Simulation summary

At the r2SCAN level, the (0001) surface of Ti6Ta2Mo in P-3 (11.2 Å film) shows a work function of 3.44 eV.